We ran PBEsol+DMFT on the (10$\bar{1}$0) facet of AuCo$_3$Sn$_2$ in #164 (11.2 Å film) and found that its largest paramagnetic-state d-shell local moment at long times is 1.256 μB, its instantaneous d-shell moment (maximum over sites) is 1.712 μB and its quasiparticle mass renormalisation is 2.642.
We ran PBEsol+DMFT on a Ti$_{\mathrm{Mn}}$ center in MnTe$_2$ in #164 (1 in 9) and found that its largest paramagnetic-state d-shell local moment at long times is 3.319 μB and its instantaneous d-shell moment (maximum over sites) is 3.516 μB.
When RhW in #123 is calculated with PBEsol+DMFT, the largest paramagnetic-state d-shell local moment at long times is 0.047 μB, the instantaneous d-shell moment (maximum over sites) is 1.266 μB and the quasiparticle mass renormalisation is 1.043.
We ran PBEsol+DMFT on V2CoAl in I4/mmm and found that its largest paramagnetic-state d-shell local moment at long times is 0.324 μB and its instantaneous d-shell moment (maximum over sites) is 1.907 μB.
When Rh3Ga2S2 in R-3m is calculated with PBEsol+DMFT, the largest paramagnetic-state d-shell local moment at long times is 0.034 μB, the instantaneous d-shell moment (maximum over sites) is 1.207 μB and the quasiparticle mass renormalisation is 1.077.
We ran PBEsol+DMFT on B$_2$CoFe$_3$ in #42 and found that its largest paramagnetic-state d-shell local moment at long times is 1.362 μB, its instantaneous d-shell moment (maximum over sites) is 2.125 μB and its quasiparticle mass renormalisation is 2.483.
When Ba substituting for Sr in SrIrRh2Ga4 in R-3m (1 in 4) is calculated with PBEsol+DMFT, the largest paramagnetic-state d-shell local moment at long times is 0.040 μB and the instantaneous d-shell moment (maximum over sites) is 1.160 μB.
When Ta3NbC2N2 in Pmm2 is calculated with PBEsol+DMFT, the largest paramagnetic-state d-shell local moment at long times is 0.068 μB, the instantaneous d-shell moment (maximum over sites) is 1.638 μB and the quasiparticle mass renormalisation is 1.026.
We ran PBEsol+DMFT on FeMoO4 (ferrous molybdate) in F-43m and found that its largest paramagnetic-state d-shell local moment at long times is 3.735 μB and its instantaneous d-shell moment (maximum over sites) is 3.781 μB.
We ran PBEsol+DMFT on FeGeSc in #139 and found that its largest paramagnetic-state d-shell local moment at long times is 0.297 μB, its instantaneous d-shell moment (maximum over sites) is 1.731 μB and its quasiparticle mass renormalisation is 1.432.
When VBr2I in Cmcm is calculated with PBEsol+DMFT, the largest paramagnetic-state d-shell local moment at long times is 2.039 μB and the instantaneous d-shell moment (maximum over sites) is 2.376 μB.
We ran PBEsol+DMFT on a Cd$_{\mathrm{Ga}}$ center in Heusler Co$_2$FeGa (1 in 8) and found that its largest paramagnetic-state d-shell local moment at long times is 2.583 μB and its instantaneous d-shell moment (maximum over sites) is 2.784 μB.
When La5Ru2Sn in Fmmm is calculated with PBEsol+DMFT, the largest paramagnetic-state d-shell local moment at long times is 0.058 μB and the instantaneous d-shell moment (maximum over sites) is 1.502 μB.
When a neutral O vacancy (next to 4 Mg and 2 Ni) in Mg5Ni3O8 in R-3m (32-atom cell) is calculated with PBEsol+DMFT, the largest paramagnetic-state d-shell local moment at long times is 1.894 μB and the instantaneous d-shell moment (maximum over sites) is 1.921 μB.
We ran PBEsol+DMFT on a Fe$_{\mathrm{Co}}$ center in CoPS in #29 (1 in 8) and found that its largest paramagnetic-state d-shell local moment at long times is 1.145 μB and its instantaneous d-shell moment (maximum over sites) is 1.788 μB.
When a neutral F interstitial in RuAgBi2O6 in R3 (30-atom cell) is calculated with PBEsol+DMFT, the largest paramagnetic-state d-shell local moment at long times is 2.202 μB and the instantaneous d-shell moment (maximum over sites) is 2.569 μB.
We ran PBEsol+DMFT on Nb3CAs in Cmcm and found that its largest paramagnetic-state d-shell local moment at long times is 0.103 μB, its instantaneous d-shell moment (maximum over sites) is 1.709 μB and its quasiparticle mass renormalisation is 1.089.
We ran PBEsol+DMFT on a v$_{\mathrm{Hf}}$[0] center (site 3 of 4) in Hf$_4$S$_9$TeV in #156 (45-atom cell) and found that its largest paramagnetic-state d-shell local moment at long times is 1.335 μB and its instantaneous d-shell moment (maximum over sites) is 2.170 μB.
When Au substituting for Ge in Mn3Ge in Pm-3m (1 in 8) is calculated with PBEsol+DMFT, the largest paramagnetic-state d-shell local moment at long times is 1.951 μB and the instantaneous d-shell moment (maximum over sites) is 2.626 μB.
We ran PBEsol+DMFT on the (11$\bar{2}$0) facet of CoCu$_2$Ni in #166 (3.7 Å film) and found that its largest paramagnetic-state d-shell local moment at long times is 1.492 μB, its instantaneous d-shell moment (maximum over sites) is 1.804 μB and its quasiparticle mass renormalisation is 4.572.
When the (100) surface of BaWFeP2 in I-4m2 (5.8 Å film) is calculated with PBEsol+DMFT, the largest paramagnetic-state d-shell local moment at long times is 2.032 μB and the instantaneous d-shell moment (maximum over sites) is 2.389 μB.
We ran PBEsol+DMFT on NiCu2Si in Fmmm and found that its largest paramagnetic-state d-shell local moment at long times is 0.038 μB, its instantaneous d-shell moment (maximum over sites) is 0.937 μB and its quasiparticle mass renormalisation is 1.090.
We ran PBEsol+DMFT on an Ag$_{\mathrm{Ga}}$ center in L12 Fe$_3$Ga in #221 (1 in 8) and found that its largest paramagnetic-state d-shell local moment at long times is 1.851 μB and its instantaneous d-shell moment (maximum over sites) is 2.370 μB.
When a Rh$_{\mathrm{Co}}$ center in Hg2CuTi-type CoGaMn$_2$ (1 in 8) is calculated with PBEsol+DMFT, the largest paramagnetic-state d-shell local moment at long times is 2.687 μB and the instantaneous d-shell moment (maximum over sites) is 3.054 μB.